1. potassium palladium selenide K$_2$PdSe$_2$ (Immm, #71), hole-type charge carriers: HSE06 + SOC S at carrier concentration 1e+18 cm⁻³ and T = 900 K 725 μV/K, S at carrier concentration 1e+19 cm⁻³ and T = 900 K 527 μV/K, S at carrier concentration 1e+20 cm⁻³ and T = 900 K 330 μV/K, S at carrier concentration 1e+21 cm⁻³ and T = 900 K 151 μV/K
2. strontium palladium iridium oxide SrPdIrO$_6$ (P$\bar{3}$1c, #163), T = 300 K: r2SCAN median mean free path of heat-carrying phonons 26 nm, median heat-carrier speed 2.4 km s⁻¹, median τ of heat-carrying phonons 12 ps
3. BaOsF6 (R-3): r2SCAN (remark: has imaginary modes) largest imaginary phonon frequency -401 cm⁻¹, highest lattice vibrational frequency 627 cm⁻¹
4. tungsten nickel boride W$_2$NiB$_2$ (Immm, #71): HSE06 + SOC 300 K intrinsic carrier concentration 1.9e+20 cm⁻³, 600 K intrinsic carrier concentration 3.3e+20 cm⁻³, 900 K intrinsic carrier concentration 5.4e+20 cm⁻³
5. Bi2GeO5 (Cmc21), electrons: r²SCAN + SOC maximum PF/τ at 300 K 4.0 ×10¹⁰ W/(m K² s), maximum PF/τ at 600 K 11 ×10¹⁰ W/(m K² s), maximum PF/τ at 900 K 18 ×10¹⁰ W/(m K² s)
6. MnPO4·H2O (C2/c): HSE06 electronic contribution to the dielectric constant 3.15, real part of the refractive index 1.77, Δn 0.181, optical reflectivity at photon energies below E$_g$ 0.078, high-frequency polarizability α$_∞$ 8.88 Å³ per formula unit
7. MnAsSe$_4$ (C2/m, #12): r²SCAN+rVV10 √⟨u_a²⟩ of Se at 298 K 0.135 angstrom, rms vibrational amplitude of Se in the b direction at 298 K 0.099 angstrom, Se c-axis RMS displacement at 298 K 0.099 angstrom
8. Hg5SeS4 (P3m1), holes: r²SCAN + SOC (remark: The undoped crystal's own electrons and holes change the coefficient by 10 μV/K or more up to 10¹⁹ per cm³ at 300 K, up to 10²⁰ at 600 K and up to 10²⁰ at 900 K, and the second set's often at heavier doping and lower temperature too. Those values, of which some even have their sign reversed, hang on the overlap, and on giving electrons and holes the same relaxation time. r2SCAN can close a real gap. HSE06 gives these bands a gap of 0.06 eV) S at carrier concentration 1e+18 cm⁻³ and T = 900 K -80 μV/K, S at carrier concentration 1e+19 cm⁻³ and T = 900 K -68 μV/K, S at carrier concentration 1e+20 cm⁻³ and T = 900 K 89 μV/K, S at carrier concentration 1e+21 cm⁻³ and T = 900 K 108 μV/K